PBEsol+SOC run on manganese ruthenium iridium germanide (MnRuIrGe) (space group F-43m) finished: net spin moment = 1.00 μB per atom
r2SCAN+rVV10 run on KNa2CrO4 (space group I-42m) finished: net spin moment = 0.12 μB per atom
GGA-PBEsol run on Hf2VTe6 (space group C2/m), sheet, 2 layers finished: net spin moment = 0.18 μB per atom
GGA-PBEsol run on ordered Co2Si0.25Ge0.75 (space group Pm) finished: net spin moment = 0.22 μB per atom
GGA-PBEsol run on titanium manganese rhodium germanide (TiMnRhGe), (110) surface slab, about 13 Å thick, with Si for the outermost Ge finished: net spin moment = 0.20 μB per atom
GGA-PBEsol run on URhSn (space group P-62m) finished: net spin moment = 0.70 μB per atom
LDA run on CoCu3Al (space group I4mm), (110) surface, 5.6 Å film finished: net spin moment = 0.31 μB per atom
LDA run on manganese palladium telluride (MnPdTe2) (space group R3m), 2D form, 3 layers finished: net spin moment = 0.88 μB per atom
GGA-PBEsol run on rhodium silver fluoride (RhAg2F8) (space group C2/m), (001) slab, 8.7 Å film finished: net spin moment = 0.17 μB per atom
r2SCAN+D3(BJ) run on V-Pd-Zn compound VPd2Zn (space group P4/mmm), (110) slab, 7.7 Å film finished: net spin moment = 0.52 μB per atom
HSE run on silver copper fluoride (Ag2Cu3F8) (space group C2/m), (110) slab, 15.3 Å film finished: net spin moment = 0.23 μB per atom
GGA-PBEsol run on V-Ru-Co-Ga compound VRuCoGa (space group P4mm), (110) slab, 6.3 Å film finished: net spin moment = 0.00 μB per atom